Calculations on breakdown of CC(C)O already adsorbed on molybdenum (110) into CCO* and adsorbed C with rev-vdW-DF2 (remark: this method missed its lab check) yield an activation barrier from the adsorbed reactant of 0.70 eV.
With optB88-vdW//rev-vdW-DF2, we obtain for the bond-breaking step that turns adsorbed CH₃CCCCH₃ into adsorbed CH₃CCCCH₂ plus hydrogen adatom on Co/Si-terminated CoSi₂(110) (remark: the same calculation in rev-vdW-DF2 missed its lab check) an activation barrier from the adsorbed reactant of 0.65 eV.
With RPBE//rev-vdW-DF2, we obtain for the surface step NiO(acac)* → NiO* + acac* on the Ni(111) surface (acac: acetylacetonate) (remark: the saddle has no imaginary mode on a rigid slab; DFT didn't follow the whole path) an activation barrier from the adsorbed reactant of 1.07 eV.
Calculations on Ta(CH₂)(CH₃)₂Cl₂(ads) → Ta(CH₃)₂Cl₂(ads) + CH₂(ads) on TaSi₂(101̄2) with Si termination with optB88-vdW//rev-vdW-DF2 (remark: the same calculation in rev-vdW-DF2 missed its lab check; the barrier may be far too high, as the path may not begin at the reactant's lowest pose) yield an activation barrier from the adsorbed reactant of 0.82 eV.
Calculations on decomposition of adsorbed CHCC to adsorbed CH and adsorbed C2 on Al/Ni-terminated NiAl(110) with optB88-vdW//rev-vdW-DF2 (remark: the same calculation in rev-vdW-DF2 missed its lab check) yield an activation barrier from the adsorbed reactant of 1.35 eV.
Calculations on the reaction Al(CH3CH(CH2)CH3)2(N(CH3)2)* → Al(CH3CH(CH2)CH3)(N(CH3)2)* + CH3CH(CH2)CH3* on Al-terminated Al3Ta(110) with optB88-vdW//rev-vdW-DF2 (remark: the same calculation in rev-vdW-DF2 missed its lab check; the saddle is mainly another motion than the bond's breaking) yield an activation barrier from the adsorbed reactant of 0.06 eV and an energy of the transition state relative to the gas-phase reactant of -2.07 eV.
With optB88-vdW//rev-vdW-DF2, we obtain for the bond-breaking step that turns adsorbed CH₃CH₂CH₃ into adsorbed CH₃CHCH₃ plus hydrogen adatom on Ni/Si-terminated NiSi(111) (remark: the same calculation in rev-vdW-DF2 missed its lab check) an activation barrier from the adsorbed reactant of 1.23 eV and an energy of the transition state relative to the gas-phase reactant of 0.82 eV.
With r²SCAN+rVV10//rev-vdW-DF2, we obtain for the surface reaction SiCl₂CH₃(a) → CH₃(a) + SiCl₂(a) on ZrSi₂(021) terminated by Si (cell with c < a < b) (remark: the same calculation in rev-vdW-DF2 missed its lab check) an activation barrier from the adsorbed reactant of 1.71 eV.
Calculations on CH₃OH* dissociation to CH₃O* + H* at the (101̄1) surface of ruthenium with optB88-vdW//rev-vdW-DF2 (remark: the same calculation in rev-vdW-DF2 missed its lab check) yield an activation barrier from the adsorbed reactant of 0.53 eV and an energy of the transition state relative to the gas-phase reactant of -0.32 eV.
With optB88-vdW//rev-vdW-DF2, we obtain for the reaction AlH3Br* → AlH2Br* + H* on Al/Sc-terminated Al3Sc(111) (remark: the same calculation in rev-vdW-DF2 missed its lab check; the saddle has no imaginary mode on a rigid slab; the saddle is mainly another motion than the bond's breaking) an activation barrier from the adsorbed reactant of 0.05 eV.
Calculations on the reaction CH2C(O)CHC(CH2)O* → CH2C(O)CHC(CH)O* + H* on Rh(111) precovered with 4.0 N per nm² (1.01 nm² cell) with optB88-vdW//rev-vdW-DF2 (remark: the same calculation in rev-vdW-DF2 missed its lab check on clean surfaces' barriers) yield an activation barrier from the adsorbed reactant of 1.34 eV, a reverse activation barrier from the separately adsorbed products of 0.37 eV and an energy of the transition state less that on the clean surface, both relative to the gas of 0.39 eV.
With r²SCAN+rVV10//rev-vdW-DF2, we obtain for the reaction cyclo[CH(SiI3)CHCHCHCH]* → cyclo[CH(SiI2)CHCHCHCH]* + I* on Si-terminated C49-TiSi2(021) (axes a < c < b) (remark: the same calculation in rev-vdW-DF2 missed its lab check) an activation barrier from the adsorbed reactant of 0.60 eV and an energy of the transition state relative to the gas-phase reactant of -0.93 eV.